First-principles data

## gaseous Mo(NH2)3Cl
PBE0-D3(BJ)//ωB97X-D3(BJ) results
singlet–triplet splitting E(S) − E(T): 20.5 kJ/mol